Calculated properties

At the r2SCAN ΔSCF on r2SCAN+rVV10 geometries level, a C atom (in C2H4; bonded to 2 H and C, and to Si of the surface; one of 2 alike) of reacted C2H4 (inserted into a surface Si-Si bond) on dimerized Si(100) (2×1) fully covered by NH2/H pairs, one per dimer, with the NH2 groups in line along one side of the row (surface coverage 0.85 nm⁻²) (remark: other products may be lower) shows a core-level C 1s binding energy (from the vacuum level of the adsorbate-free surface, calibrated to one measured line) of 288.35 eV.
At the r2SCAN+rVV10 level, a 2-atom Ag cluster on θ-TaN(0001), with a full layer of NH in the places of the next N (lowest form found, unreacted with the surface) (remark: this method missed its lab check; the program warned about an electronic state; the slab's magnetism may be an artefact; an idealized termination) shows a binding energy per atom against isolated adatoms (positive if bound) of 0.74 eV and an energy to detach one atom as an isolated adatom of 1.49 eV.
According to DFT-r2SCAN, a rhodium-on-gallium substitution (RhGa) in zinc-blende gallium phosphide [F-43m] (spin-polarized, total moment 2 μB at charge state 0 and 3 μB at charge state -1, not the lowest-energy structure but a metastable one at charge state 0) (remark: such barriers missed their lab check, and real ones can be far lower) has a classical capture barrier from the configuration-coordinate curves (electron capture at charge 0) of 1.43 eV, a Marcus capture barrier (electron capture at charge 0) of 1.45 eV and a Marcus capture barrier (hole capture at charge -1) of 0.67 eV.
At the transition-state theory with Eckart tunneling on PBE0-D3(BJ)//ωB97X-D3(BJ) level, the gas-phase abstraction Mo(PhEt)2 + CH3 → Mo(cyclo[C(CH2CH2)CHCHCHCHCH])(PhEt) + CH4 (PhEt: ethylbenzene) (remark: not checked against measurements) shows a log10 of the rate constant in cm³ molecule⁻¹ s⁻¹ (100 °C, high-pressure limit) of -17.1, a log10 of the rate constant in cm³ molecule⁻¹ s⁻¹ (200 °C, high-pressure limit) of -16.3, a log10 of the rate constant in cm³ molecule⁻¹ s⁻¹ (300 °C, high-pressure limit) of -15.7 and a log10 of the rate constant in cm³ molecule⁻¹ s⁻¹ (400 °C, high-pressure limit) of -15.2.
According to DD-r2SCAN, N on O's site next to a vacancy of Zn in wurtzite ZnO [P63mc] (net spin 2 μB at charge -1 and 1 μB at charge -2) (remark: one charge is never the lowest (negative U); such values missed their lab check) has a vertical emission energy if radiative (electron capture at charge -1) of 0.39 eV, a vertical photoionization energy (electron release from charge -2) of 2.21 eV, a vertical emission energy if radiative (hole capture at charge -2) of 1.14 eV and a vertical photoionization energy (hole release from charge -1) of 2.96 eV.
At the r2SCAN ΔSCF on r2SCAN+rVV10 geometries level, a C atom (in C7H13N2Ti; bonded to 3 H and N; one of 2 alike) of the adsorbed product of the step N-Ti(C5H5)(NMe2)2* + NH3 → N-Ti(C5H5)(NH2)(NMe2)* + HNMe2 (earlier: TiCp(NMe2)3 binds at N-H and loses NMe2 as HNMe2) on TiN(111) with a full NH adlayer extending the nitrogen sublattice (surface coverage 1.08 nm⁻²) (remark: not checked against measurements; an idealized termination; the product may have lower forms) shows an initial-state part of the C 1s shift (relative to C bonded to 3 H and N in gaseous TiCp(NMe2)3, after adding the adsorbate-free surface's work function) of -0.35 eV.
According to PBEsol ΔSCF on r2SCAN+rVV10 geometries, an N atom (in C12H33HfN4; bonded to H, 2 C and Hf) of reacted Hf(NEtMe)4 (turned into C12H33HfN4 (with H from the slab, on O)) on HfO2 (amorphous, 6.7 surface OH per nm²) (surface coverage 0.42 nm⁻²) (remark: its lab check passed, but had no case like this; one small patch, and a learned potential made the glass; other products may be lower) has a core-level N 1s binding energy (from the vacuum level of the adsorbate-free surface, calibrated to one measured line) of 404.01 eV.
At the rev-vdW-DF2 level, the band of the bend of OH bonded to Si and Zr (one mode per cell) at the reacting site after the step O-SiMe3* + ZrCl4 → O-ZrCl3* + SiMe3Cl (earlier: SiMe3(NMe2) binds at O-H and loses NMe2 as HNMe2) on (101)-oriented alpha-cristobalite SiO2 with 4.9 Q3 Si-OH surface sites per nm² (cell covering 1.6 square nanometres) (remark: not checked against measurements; the product may have lower forms) shows an infrared intensity (per cell, field normal to the surface) of 110 km/mol.
At the r2SCAN + harmonic transition-state theory level, migration of the iodine interstitial in RhAl [Pm-3m] (at 1 bar I2, assuming a dilute solution and no compound formation) (remark: not checked against measurements; the small cell strains the interstitial, raising its energy; the small cell strains the saddle, raising its energy) shows a log10 of the permeability in atoms/(m s) (100 °C) of -162.3, a log10 of the permeability in atoms/(m s) (400 °C) of -82.3 and a log10 of the permeability in atoms/(m s) (800 °C) of -45.2.
At the r2SCAN + T-matrix and Boltzmann transport level, a lanthanum-on-tin substitution (LaSn) in tetragonal rutile tin dioxide (-1 charge state, 1 × 10²⁰ defects per cm³, excluding phonon scattering by free carriers) (remark: this method missed its lab check on dopants that give free carriers; the defect's scattering is probably a little low) shows a mean phonon-defect scattering rate from the force-constant change alone (1.5 THz) of 8.0 ns⁻¹, a mean phonon-defect scattering rate from the force-constant change alone (2 THz) of 18 ns⁻¹, a mean phonon-defect scattering rate from the force-constant change alone (3 THz) of 81 ns⁻¹, a mean phonon-defect scattering rate from the force-constant change alone (4 THz) of 85 ns⁻¹, a mean phonon-defect scattering rate from the force-constant change alone (6 THz) of 130 ns⁻¹ and a mean phonon-defect scattering rate from the force-constant change alone (8 THz) of 100 ns⁻¹.
According to RPBE//rev-vdW-DF2, the conversion of adsorbed CH3CH2I to adsorbed C2H5 plus adsorbed iodine on Rh(111) covered beforehand by 1.3 hfac per nm² (1.57 nm² cell, hfac: hexafluoroacetylacetonate) (remark: further bonds break past the saddle) has an activation barrier from the adsorbed reactant of 0.29 eV and a reverse activation barrier from the separately adsorbed products of 1.27 eV.
According to RPBE//rev-vdW-DF2, CH3Br on the Si/Ti-terminated C54 TiSi2(131) surface (a < b < c setting) (remark: the same calculation in rev-vdW-DF2 missed its lab check on binding energies) has a harmonic free energy of adsorption at 10 Pa (200 °C) of 0.73 eV, a harmonic free energy of adsorption at 10 Pa (300 °C) of 0.95 eV and a harmonic free energy of adsorption at 10 Pa (400 °C) of 1.16 eV.
According to HSE06 + transition-state theory with a kT/h prefactor, a-La2O3/a-SiO2 interface with a nearby oxygen vacancy (1.2 Å into the amorphous SiO2 from interface 1, total charge 0, reaction: Si-Si + a free H atom → Si• + H-Si, or a bridge of H) (remark: one path at one site in one model; not checked against measurements) has a log10 of the zero-point-corrected reverse rate per second (at 125 °C) of -0.9 and a log10 of the zero-point-corrected reverse rate per second (at 400 °C) of 5.0.
At the DFT-r2SCAN level, a Ga atom (neighbours O at 1.81, 1.83, 1.91 and 1.95 Å; nearest metal Zn at 2.96 Å; 3.86 Å from the defect) at interstitial H (charge +1; as a hydroxyl; nearest metals Ga at 2.3 Å, Ga at 2.4 Å, Zn at 2.5 Å, Zn at 2.9 Å and Ga at 3.1 Å) in amorphous In-Ga-Zn oxide (In:Ga:Zn = 1:3:2) (remark: such values missed their lab check; a learned potential made the glass; includes a lasting rearrangement of the glass; the sign means little, as η is near 1) shows a quadrupole coupling C_Q of ⁷¹Ga of -21.2 MHz and a field-gradient asymmetry η of 0.95.
According to optB88-vdW//rev-vdW-DF2, H2O on MeCp-covered Ru(0001) (MeCp coverage 1.9 nm⁻²) (1.59 nm² of surface per periodic cell) (remark: the same calculation in rev-vdW-DF2 missed its lab check on clean surfaces; the clean surface's cell may differ in width) has a change in adsorption energy from the clean surface (positive if weaker) of 0.07 eV.
At the DD-r2SCAN level, a beryllium-vacancy complex (BeC–VC) in diamond (carbon) (total magnetic moment 0 μB for q = 0 and 1 μB for q = -1) (remark: such values missed their lab check) shows a relaxation energy (charge 0, from the geometry of charge -1) of 0.30 eV, a Huang Rhys factor (charge 0, from the geometry of charge -1) of 6.0, an effective phonon energy (charge 0, along the 0/-1 configuration coordinate) of 50 meV, a relaxation energy (charge -1, from the geometry of charge 0) of 0.24 eV, a Huang Rhys factor (charge -1, from the geometry of charge 0) of 4.2 and an effective phonon energy (charge -1, along the 0/-1 configuration coordinate) of 59 meV.
According to DFT-r2SCAN, interstitial H near the interface of amorphous Al2O3 on ZnO(11-20) (5.5 Å into the ZnO from interface 1, bonded to 1 O at charge +1, bonded to 3 Zn at charge -1, Fermi level at the VBM of ZnO, against H2 molecules) (remark: one site in one model; not checked against measurements) has a formation energy (charge +1) of -0.66 eV, a formation energy (charge 0) of 2.35 eV and a formation energy (charge -1) of 3.53 eV.
According to rev-vdW-DF2, the dissociation of adsorbed AlI3 into adsorbed AlI2 and I on PF3-precovered Al/Ir-terminated IrAl(110) (2.9 PF3/nm²) (1.02 nm² of surface per periodic cell) (remark: the saddle has no imaginary mode on a rigid slab; the layer rearranges into a higher form than its reference, and a lower one may exist) has a Al-I distance in the transition state (breaking bond) of 3.24 Å, a net Bader charge on the adsorbate in the transition state of 0.48 e and a zero-point correction to the forward barrier of -0.01 eV.
At the HSE06-D3(BJ)//r2SCAN+rVV10 level, the ligand transfer F* + BCl3 → Cl* + BFCl2, which hands Cl to a top La atom (originally bonded to 9 F; already with 1 Cl in place of as many F) on LaF3(0001) facet (simulation cell with a 1.33 nm² cross-section parallel to the surface) (remark: not checked against measurements; other bonds change too) shows a reaction energy (from the most strongly bound state found to the separated products) of 1.30 eV.
At the DFT-HSE06 level, a lithium-on-aluminum substitution (LiAl) in ordered Ga0.25Al0.75P [P-43m] (ordered phase of the alloy) shows a transition level above valence band (-1/-2) of 0.78 eV and a transition level below conduction band (-1/-2) of 1.52 eV.
According to optB88-vdW on rev-vdW-DF2 geometries, an ordered monolayer of the aminosilane C6H17NSi (O-H* + R-SiMe2(NMe2) → O-SiMe2R* + HNMe2, R = ethyl) on 4H-SiC(0001) with one OH on every top-layer Si atom (remark: not checked against measurements; on the hexagonally stacked one of this polytype's two terraces; a small difference, which magnifies errors) has a reaction energy per added molecule (on going from 2.04 to 2.44 per nm², negative if favourable) of 0.9 eV and a reaction energy per added molecule (on going from 2.44 to 3.05 per nm², negative if favourable) of -1.6 eV.
According to spin-polarized r2SCAN+rVV10 on geometries relaxed without spin, a polar Pca2_1 Hf0.5Zr0.5O2(001) slab between the Ti faces of two TiN(111) electrodes shorted together (8 cation planes thick, ordered alloy, rock-salt TiN strained to fit the film, abrupt single-domain model, polarization counted from cubic fluorite, polarized from bottom to top, with one added O atom between cation planes 3 and 4 from the bottom, one per 79 Å², neutral cell) (remark: not checked against measurements; the film became distorted at an interface) has a formation energy of the added O (relative to O2 at 0 K, uncorrected) of -3.14 eV.
At the rev-vdW-DF2 level, Si3H8* → SiH3SiH2SiH2* + H* over Si-terminated NbSi2(10-12) in the presence of 7.8 CH3O per nm² (1.53 nm² of surface per periodic cell) (remark: not checked against measurements; the surface itself rearranges; an adsorbed state may be short-lived; it may split as it lands; the layer rearranges into a higher form than its reference, and a lower one may exist) shows a reaction energy (each species adsorbed separately) of 0.26 eV.
At the harmonic transition-state theory on rev-vdW-DF2 level, the reaction HI* → H* + I* on Si-terminated NiSi2(111) precovered with 6.9 I per nm² (1.15 nm² cell) (remark: this method missed its lab check on clean surfaces' barriers; an adsorbed state may be short-lived) shows a log10 of the forward rate constant in s⁻¹ (200 °C) of 7.3, a log10 of the forward rate constant in s⁻¹ (300 °C) of 8.2 and a log10 of the forward rate constant in s⁻¹ (400 °C) of 8.8.
According to rev-vdW-DF2, the reaction CHCC* → CH* + C2* on Al-terminated D023-ZrAl3(110) (remark: not checked against measurements) has a reaction energy (each species adsorbed separately) of 0.52 eV.
At the DFT-r2SCAN level, an In atom (bonded to 5 O; 3.39 Å from the defect) at interstitial H (charge -1; as H on metal; nearest metals In at 1.9 Å, Zn at 2.0 Å, In at 2.2 Å, In at 3.0 Å and In at 3.4 Å) in amorphous In-Zn oxide (In:Zn = 1:1) (remark: such values missed their lab check, which had only other elements; a learned potential made the glass; usually not the lowest form at this charge; includes a lasting rearrangement of the glass) shows a quadrupole coupling C_Q of ¹¹⁵In of -158 MHz and a field-gradient asymmetry η of 0.56.
At the r2SCAN molecular dynamics level, the recoil ejection of F from the surface of single-layer MoS2 loaded with 2.9 nm⁻² of added F (outermost F atom with 1 F-Mo bond to the surface, 5.591 eV recoil along the outward surface normal, 1.40 nm² cell, 0 K, single trajectory) shows a magnetic moment within the F's atomic spheres (at 7.44 fs) of 0.00 μB, a magnetic moment within the F's atomic spheres (at 16.35 fs) of 0.00 μB, a magnetic moment within the F's atomic spheres (at 27.52 fs) of 0.35 μB, a magnetic moment within the F's atomic spheres (at 41.04 fs) of 0.46 μB and a magnetic moment within the F's atomic spheres (at 56.3 fs) of 0.53 μB.
At the PBEsol ΔSCF on r2SCAN geometries level, C on O's site next to Ti on Hf's site in HfZrO4 [Pc] (polar orthorhombic phase, Hf and Zr in alternate (001) planes, charge +2, on the O site with 2 Hf at 2.04 to 2.13 Å and 1 Zr at 2.17 Å, atom: C with 2 O at 1.46 to 1.48 Å, 1 Ti at 1.98 Å and 1 Hf at 2.32 Å, part of the defect) (remark: such values missed their lab check) shows a core-level C 1s binding-energy shift (relative to C on O's site at charge -2) of 5.20 eV.
According to DD-PBE0, substitutional N on the O site in amorphous Ga-Zn-O (Ga:Zn = 1:1) (at an O site with original Ga–O bond lengths of 1.85, 1.86 and 1.87 Å) (remark: a learned potential made the glass; not checked against measurements, and a related check on crystals missed; one site in one model) has a transition level below conduction band (+1/-1) of 1.92 eV and a transition level above valence band (+1/-1) of 2.49 eV.
According to DFT-r2SCAN, a Si vacancy with 2 N in place of 2 C beside it near the interface of SiO2 on the polar faces of 4H-SiC (3.2 Å deep in 4H-SiC, interface 1, Si-face (0001) 4H-SiC/SiO2) (remark: one site in one model; a broken-symmetry spin state; the same calculation in HSE06 missed its lab check) has a transition level above valence band of 4H-SiC (0/-1) of 1.01 eV.
At the rev-vdW-DF2 level, In_4 on β-Si3N4(10-10) (4.5 NH2 nm⁻² and 4.5 NH nm⁻²) (most stable structure located, not reacted with the substrate) (remark: the same calculation in r2SCAN+rVV10 missed its lab check; may include a change of the surface itself) shows an energy to detach one atom as an isolated adatom of 1.55 eV.
At the level of a mean-field microkinetic model on rev-vdW-DF2 (worse than guessing on published processes), thermal ALD of Ir on Ir(111) from Ir(hfac)(CO)2, then AlH3(N(CH3)3) (doses: 10 Pa for 2 s then 100 Pa for 10 s, with 5 s purges, hfac: hexafluoroacetylacetonate) (remark: this model missed its lab check; the model has no sink for the precursor's carbon, so any that stays limits growth; the cycles deposit an excess of the co-reactant's metal, off the film's composition, with solid IrAl favoured; the co-reactant alone keeps depositing its own metal) shows a net Ir growth per cycle (300 °C) of 0.56 atoms/nm² and a net Ir growth per cycle (400 °C) of 1.2 atoms/nm².